{"compound": "monoclinic hafnium oxide", "system": "Al-Sc pair (AlHf–ScHf), charge -1, spin 1/2, about C1 symmetry, nucleus: Hf with 7 O at 2.07 to 2.22 Å, 3.14 Å from the atom with the most spin", "method": "DD-PBE0 on HSE06 geometries", "remark": "this charge is never the stable one", "N↑ − N↓ in the atom's Voronoi cell [electrons]": -0.004}
{"compound": "amorphous InGaO_x (In/Ga = 2/1)", "system": "48 In atoms, pristine structure from quench run 8", "method": "HSE06 on r²SCAN geometries", "remark": "such values missed their lab check, which had only other elements; a learned potential made the glass", "absolute indium-115 quadrupolar coupling C_Q averaged over all indium atoms [MHz]": 228, "mean abs(C_Q) of ¹¹⁵In (14 sites, In–O CN = 5) [MHz]": 232, "mean abs(C_Q) of ¹¹⁵In (30 sites, In–O CN = 6) [MHz]": 226, "mean abs(C_Q) of ¹¹⁵In (4 sites, In–O CN = 7) [MHz]": 229}
{"compound": "Mo", "space_group": "Im-3m", "system": "randomly placed Mn atoms on Mo sites, 3.0 per 100 lattice sites, begun with parallel moments", "method": "DFT-PBEsol", "DOS at EF [states/(eV atom)]": 0.62}
{"compound": "unmodified GaN (10-10) surface", "system": "ordered monolayer of the sulfonic acid C4H10O3S (R-SO3H → RSO3* + H*, R = butyl, H* on a surface anion), molecular coverage 3.04 nm⁻², 1 per periodic cell", "method": "r²SCAN+rVV10 on rev-vdW-DF2 geometries", "remark": "this kind of calculation missed its lab check; such changes were mostly too negative", "work function change upon coating (vacuum level shift, no band bending) [eV]": -0.17}
{"compound": "amorphous InGaZnO4", "system": "O atom (bonded to 3 In and 1 Ga; 3.39 Å from the defect) at an O vacancy holding one H (charge -1; as H on metal; the missing O was bonded to 1 In, 1 Ga and 1 Zn; nearest metals Ga at 1.7 Å, Zn at 1.7 Å, In at 2.4 Å, Ga at 2.6 Å and In at 2.9 Å)", "method": "HSE06 on r²SCAN geometries", "remark": "such values missed their lab check; a learned potential made the glass; it may ionize in a larger cell; metals trap two of the electrons, and in HSE06 such forms are almost never as stable as charge +1; the sign means little, as η is near 1", "¹⁷O quadrupolar coupling constant C_Q [MHz]": -2.33}
{"compound": "SiH2I2(ads) → SiHI2(ads) + H(ads) on Si-terminated IrSi(011), axes b < a < c, at an Cl precoverage of 8.9 nm⁻²", "system": "A = 1.57 nm²", "method": "RPBE//rev-vdW-DF2", "remark": "it may split as it lands; only an estimate, as no saddle converged; the reactant is unbound in this method, so this means little", "forward activation barrier from the adsorbed reactant [eV]": 2.35}
{"compound": "gaseous Rh(NH2)2", "system": "name: diamidorhodium", "method": "B2GP-PLYP-D3(BJ)//ωB97X-D3(BJ)", "remark": "not checked against measurements; a ground state's spin is unsure; this method's vertical and adiabatic electronic energies are in an impossible order, so at least one is poor", "AEA [eV]": 1.23}
{"compound": "Na adatom on Ag(111)", "method": "r²SCAN+rVV10", "remark": "this method missed its lab check on barriers", "hopping barrier along the easiest diffusion direction [eV]": 0.012}
{"compound": "ferroelectric o-phase (Pca21) Hf0.5Zr0.5O2 (001) layer between two grounded Mo (110) contacts", "system": "8-cation-plane ordered-alloy film, bcc Mo electrodes strained to the film's in-plane lattice, abrupt monodomain model, P referenced to cubic fluorite, top electrode's interfacial plane replaced by Ti, polarization directed toward the top interface", "method": "TASK on r²SCAN+rVV10 geometries", "remark": "not checked against measurements; a band edge is near the Fermi level in r2SCAN+rVV10, so carriers may spill into the film", "normal component of the electric field within the film (negative if directed against the polarisation) [MV/cm]": -7.6}
{"compound": "4H-silicon carbide", "system": "W dopant on a C site (WC), 4H, hexagonal C site, q=+3, 1 unpaired e⁻, W in a vacancy–interstitial-like position, 1·10²⁰ defects per cm³, free-carrier scattering neglected, orientation average", "method": "r²SCAN + T-matrix and Boltzmann transport", "remark": "this method missed its lab check on dopants that give free carriers; the defect's scattering is probably a little low; leaves out scattering by the defect's spin or reorientation", "lattice contribution to thermal conductivity at 300 K including boundary scattering with Lb = 20 nm [W/(m K)]": 19.3, "lattice contribution to thermal conductivity at 300 K including boundary scattering with Lb = 100 nm [W/(m K)]": 32.2, "lattice contribution to thermal conductivity at 300 K including boundary scattering with Lb = 1000 nm [W/(m K)]": 43.0}
{"compound": "a shorted capacitor of polar (Pca21) Hf0.5Zr0.5O2 (001) between Ti-ended TiN(111) electrodes", "system": "8 cation planes thick, ordered alloy, rock-salt TiN strained to fit the film, abrupt single-domain model, polarization counted from cubic fluorite, with Al in place of the metal of the electrode's first plane at its top interface, polarized toward the top interface, at the interface that the polarization points away from", "method": "r²SCAN+rVV10", "remark": "not checked against measurements; the film became distorted at an interface", "distance between the film's outermost cation plane and the first electrode plane [Å]": 2.76, "Δz_buckling (first electrode layer) [Å]": 0.17, "QTAIM charge per unit area on the closer half of the electrode [e/nm²]": 5.67, "average Bader charge of the film's outermost O atoms [e]": -1.40, "maximum protrusion of film oxygen beyond the film's outermost cations [Å]": 1.69}
{"compound": "Rh(CH2CHCH2)(CO)2* + O* → Rh(CH2CHCH)(CO)2* + OH* over Rh(111) at an O precoverage of 7.9 per nm²", "system": "A = 1.01 nm²", "method": "rev-vdW-DF2", "remark": "this method missed its lab check on clean surfaces' barriers; the layer rearranges into a higher form than its reference, and a lower one may exist; the search may have missed a lower arrangement of the layer", "activation energy relative to the separately adsorbed reactants [eV]": 1.66, "transition-state destabilization relative to the clean surface, both energies referenced to the gas (positive = less stable) [eV]": 2.54}
{"compound": "amorphous HfO2 on an amorphous Al2O3 substrate", "system": "O atom (bonded to 4 Hf at 2.05 to 2.37 Å; 2.3 Å from the defect's centre; 2.4 Å into the amorphous HfO2 from the interface) at interstitial H (charge -1; 3.5 Å into the amorphous HfO2 from the interface) in a stack", "method": "r²SCAN ΔSCF on HSE06 geometries", "remark": "atoms' shifts narrowly missed their lab check; one small model of the interface; includes a wider rearrangement of the stack", "O 1s core-electron binding energy shift (ΔCEBE), zeroed at the interior average of the amorphous HfO2 film without the defect [eV]": 0.15}
{"compound": "hexagonal AlN (P63mc) with Tl substituting for 2.78% of the Al atoms (1.3×10²¹ cm⁻³)", "system": "regularly spaced neutral dopants, constrained to the pristine r2SCAN cell, no SO coupling", "method": "HSE06 on r²SCAN geometries", "remark": "not checked against measurements", "mean energy of the Tl s level in the conduction band (above the valence band edge) [eV]": 5.38, "bottom of the Tl s level in the conduction band (above the valence band edge) [eV]": 5.38, "top of the Tl s level in the conduction band (above the valence band edge) [eV]": 5.38, "filling of the Tl s level in the conduction band [%]": 0.0, "share on Tl of the Tl s level in the conduction band [%]": 38}
{"compound": "gas-phase ligand exchange Ir(hfac)(CO)2 + BH3 → IrH(CO)2 + BH2OC(CF3)(CHC(CF3)(O))", "system": "hfac: hexafluoroacetylacetonate", "method": "ωB97X-D3(BJ)", "length of the newly formed Ir–H bond in the first product [Å]": 1.54, "Mayer bond index for the Ir-H bond formed in the first product": 0.97, "Hirshfeld charge of Ir in the first product [e]": -0.01, "length of the newly formed B–O bond in the second product [Å]": 1.55, "Mayer bond order of the new B-O bond in the second product": 1.52, "net charge on B in the second product from Hirshfeld population analysis [e]": 0.09}
{"compound": "anatase TiO2 (101) (bulk I41/amd, free-standing slab, 4 cation layers)", "system": "2×1 cell, 1 × (O → 2 Cl) on each face, 39 Å² cell", "method": "r²SCAN+rVV10", "remark": "not checked against measurements; these methods wrongly put other TiO2 phases below rutile", "energy above bulk rutile (P42/mnm) plus free HCl and H2O at 0 K [meV per cation]": 120.8, "parent-crystal energy referenced to the bulk P42/mnm rutile phase [meV per cation]": -4.3}
{"compound": "Co(CO)4 on Al/Co-terminated CoAl(110) with 3.3 preadsorbed C2H5 per nm²", "system": "A = 0.91 nm²", "method": "optB88-vdW//rev-vdW-DF2", "remark": "the same calculation in rev-vdW-DF2 missed its lab check on clean surfaces; it may split as it lands", "adsorption energy, with more negative values meaning stronger binding [eV]": -4.08}
{"compound": "sapphire (alumina)", "system": "Ca-H pair (Ca_Al–H_i), charge -1, spin 1/2, about C1 symmetry, nucleus: Al with 6 O at 1.84 to 1.98 Å and 1 H at 1.91 Å, 1.91 Å from the atom with the most spin", "method": "r²SCAN on HSE06 geometries", "remark": "this charge is never the stable one; the isotropic part lacks core polarization", "²⁷Al Fermi contact coupling A_iso [MHz]": -29.4, "²⁷Al dipolar hyperfine coupling b (A∥ = a_iso + 2b) [MHz]": 3.01}
{"compound": "reaction Si3H8* → SiH3SiH2SiH2* + H* on Si-terminated MnP-type RhSi(011) (axes b < a < c) precovered with 12.6 Si per nm²", "system": "A = 1.58 nm²", "method": "harmonic transition-state theory on RPBE//rev-vdW-DF2", "remark": "the search may have missed a lower arrangement of the layer; the reactant is unbound in this method, so this means little", "lg(k_fwd/s⁻¹) at 200 °C": 8.3, "lg(k_fwd/s⁻¹) at 300 °C": 8.9, "lg(k_fwd/s⁻¹) at 400 °C": 9.3}
{"compound": "α-quartz silica", "space_group": "P3_221", "system": "P-Sn pair (PSi–SnSi), total magnetic moment 0 μB for q = +1 and 1 μB for q = 0", "method": "DFT-r2SCAN", "remark": "this method missed its lab check", "(0/+) donor level above the valence band [eV]": 3.89, "donor ionization energy (0/+) [eV]": 2.71}
{"compound": "zircon-type hafnium silicate", "system": "Sc dopant on a Hf site (ScHf), most stable geometry for each charge state", "method": "DFT-HSE06", "remark": "not checked against measurements", "lowest principal value of the elastic dipole tensor for q = -1, EF = E_VBM (positive = expansive) [eV]": 1.6, "elastic dipole P_mid (intermediate eigenvalue, positive for outward expansion of the crystal), charge -1, EF = VBM [eV]": 1.6, "largest principal value of the elastic dipole tensor in charge state -1 with the Fermi level at the VBM (positive for lattice expansion) [eV]": 3.2}
{"compound": "amorphous In-Ga-Zn oxide (In:Ga:Zn = 3:2:1)", "system": "O atom (bonded to 1 In and 2 Ga; 2.90 Å from the defect) at an O vacancy (charge +2; the missing O was bonded to 1 In and 2 Ga; nearest metals Ga at 1.7 Å, In at 2.3 Å, Ga at 2.9 Å, Ga at 3.0 Å and In at 3.5 Å)", "method": "DFT-r2SCAN", "remark": "such values missed their lab check; a learned potential made the glass", "¹⁷O quadrupolar coupling constant C_Q [MHz]": 5.10, "asymmetry ηQ of the quadrupole coupling tensor": 0.12}
{"compound": "copper", "space_group": "Fm-3m", "system": "vacancy-mediated migration of Sc, replacing copper, with a copper-site vacancy as its partner", "method": "RPBE on r²SCAN geometries", "remark": "not checked against measurements", "activation energy for migration in three dimensions [eV]": 0.59, "peak energy of the highest impurity–vacancy exchange step, measured from the most strongly bound impurity–vacancy pair [eV]": 0.23, "binding energy of the solute–vacancy pair (positive values mean binding) [eV]": 0.20}
{"compound": "reaction Ir(EtCp)(cod)* + H* → Ir(cod)* + EtCpH* on Ir(211)", "system": "EtCpH: 1-ethylcyclopentadiene, cod: 1,5-cyclooctadiene", "method": "rev-vdW-DF2", "remark": "this method puts whole depositions too far uphill; an adsorbate's ring lies on the surface, and has nearly left its metal", "ΔE of reaction with adsorbates at infinite separation [eV]": -1.35}
{"compound": "gas-phase insertion reaction of SiH2 with MoI4 giving Mo(SiH2I)I3", "method": "CCSD(T)//ωB97X-D3(BJ)", "remark": "the same calculation in ωB97M-V missed its lab check on transition metals' reaction enthalpies; the bond is only partly broken in the product", "enthalpy change from reactants to products at 298 K [kJ mol⁻¹]": -205.4}
{"compound": "V_O–H complex near the a-HfO2/a-InGaZnO4 interface", "system": "a-HfO2 side of interface 1, d = 1.1 Å", "method": "DFT-r2SCAN", "remark": "one site in one model; the defect moves or rebonds away from this site; a lower state of another sort isn't counted; a lower structure may be missing; the passivant doesn't stay bonded at the defect; its depth differs with its charge; not checked against measurements", "binding energy Eb referenced to an isolated H atom, positive for a bound state, with the defect charge unchanged at +2 [eV]": 0.08}
{"compound": "tetragonal lead titanate", "system": "Ir dopant on a Ti site (IrTi)", "method": "DD-RSH-CAM", "remark": "spin-orbit coupling matters here, and is left out; less sure for a partly filled d or f shell", "(+/2+) double donor level above the valence band [eV]": 0.51, "(+/2+) double donor level below the conduction band [eV]": 3.35, "(0/+) donor level above the valence band [eV]": 1.32, "donor ionization energy (0/+) [eV]": 2.54, "acceptor ionization energy (-/0) [eV]": 1.57, "(-/0) acceptor level below the conduction band [eV]": 2.29}
{"compound": "monoclinic ZrO2", "space_group": "P21/c", "system": "Sc on Zr's site next to a vacancy of O, charge 0, spin 1/2, on the O site with 3 Zr at a mean 2.09 Å, about C1 symmetry, nucleus: Zr with 6 O at 2.04 to 2.26 Å, 3.45 Å from the atom with the most spin", "method": "DD-PBE0 on HSE06 geometries", "N↑ − N↓ in the atom's Voronoi cell [electrons]": 0.231}
{"compound": "elementary step Si3H8(ads) → SiH3SiH2SiH2(ads) + H(ads) on CO-precovered (5.7 nm⁻²) δ-Ni2Si(100) with Ni termination, indexed in the b < a < c setting", "system": "A = 1.05 nm²", "method": "harmonic transition-state theory on RPBE//rev-vdW-DF2", "remark": "the layer rearranges into a higher form than its reference, and a lower one may exist; it may split as it lands", "lg(k_fwd/s⁻¹) at 200 °C": 11.5, "lg(k_fwd/s⁻¹) at 300 °C": 11.8, "lg(k_fwd/s⁻¹) at 400 °C": 12.0}
{"compound": "diamond-cubic Ge", "space_group": "Fd-3m", "system": "interstitial Co, at the measured lattice, charge +1, spin 1, about Td symmetry, nucleus: Ge with 4 Ge at 2.45 Å, 4.69 Å from the atom with the most spin, mean of 12 alike", "method": "DD-PBE0 on HSE06 geometries", "remark": "the isotropic part lacks core polarization", "isotropic ⁷³Ge hyperfine constant [MHz]": -1.99, "⁷³Ge axial hyperfine parameter b (defined by A∥ = a + 2b) [MHz]": -0.27}
{"compound": "niobium", "space_group": "Im-3m", "system": "boron interstitial at an edge dislocation with Burgers vector b = 1/2⟨111⟩, slip vector 1/2⟨111⟩ on (110), line sense along ⟨112⟩, one defect per 8.0 Å of dislocation length", "method": "DFT-PBEsol", "B nearest-neighbour distance in bulk [Å]": 2.11, "Löwdin charge of B in the bulk [e]": -0.76}
{"compound": "reaction Co(Me-amd)2* → Co(Me-amd)* + Me-amd* on Si-terminated CoSi2(111) precovered with 2.0 Me-amd per nm²", "system": "1.49 nm² cell, Me-amd: N,N'-dimethylacetamidinate", "method": "harmonic transition-state theory on rev-vdW-DF2", "remark": "this method missed its lab check on clean surfaces' barriers; the layer rearranges into a higher form than its reference, and a lower one may exist; no saddle was found on the path; may be too fast, as any rise to the separated fragments isn't counted", "lg(k_fwd/s⁻¹) at 200 °C": 11.7, "lg(k_fwd/s⁻¹) at 300 °C": 12.0, "lg(k_fwd/s⁻¹) at 400 °C": 12.1, "log10 of the reactive sticking probability at 300 °C, assuming no blocking by the layer": 0.0}